Simulation summary

At the LDA level, the (100) surface of InGa2Sn (P4/nmm) (7.4 Å film) (remark: doubtful: it includes the strain energy of another functional's geometry) shows a surface energy per unit area of 0.45 J/m2.
At the WC level, the (001) surface of HfGe (Fm-3m) (10.7 Å film) (remark: doubtful: it includes the strain energy of another functional's geometry) shows a surface energy per unit area of 1.06 J/m2.
At the optB88-vdW level, a (11-20)-oriented Bi1 La2 Te1 surface (R-3m, #166) (4.6 Å film) (remark: doubtful: it includes the strain energy of another functional's geometry) shows a surface energy per unit area of 0.84 J/m2.
At the r2SCAN+SOC level, a (11-20)-oriented Ag2 Ba1 Sr1 Zn2 surface (P-3m1, #164) (9.2 Å film) (remark: doubtful: it includes the strain energy of another functional's geometry) shows a surface energy per unit area of 0.67 J/m2.
At the r2SCAN level, a (11-20)-oriented Hf2 S1 surface (P63/mmc, #194) (8.4 Å film) shows a surface energy per unit area of 1.95 J/m2.
Experiment gives CaF2 (Fm-3m) a surface energy of 0.45 J/m² (experimental). At the PBEsol level, the (311) surface of CaF2 (Fm-3m) (9.8 Å film) shows a surface energy per unit area of 0.95 J/m2.
At the PBEsol level, a (101)-oriented Al4 Ni1 Sc2 Si2 surface (I4/mmm, #139) (7.8 Å film) shows a surface energy per unit area of 1.54 J/m2.
According to HSE06, a (11-20)-oriented Gd1 P1 Pt1 surface (P-6m2, #187) (4.1 Å film) (remark: doubtful: it includes the strain energy of another functional's geometry) has a surface energy per unit area of 1.51 J/m2.
At the r2SCAN+SOC level, the (10-10) surface of Sc6MoAs2 (P-62m) (12.6 Å film) shows a surface energy per unit area of 1.04 J/m2.
At the PBEsol level, the (100) surface of NiAsS (Pca21) (11.2 Å film) shows a surface energy per unit area of 0.60 J/m2.
At the PBEsol level, a (10-10)-oriented Ge2 Ni6 Si1 surface (P-62m, #189) (5.6 Å film) shows a surface energy per unit area of 1.96 J/m2.
According to r2SCAN+D3(BJ)-ATM+SOC, a (100)-oriented Mg2 Si1 Sn1 Sr1 surface (I4mm, #107) (9.2 Å film) has a surface energy per unit area of 0.98 J/m2.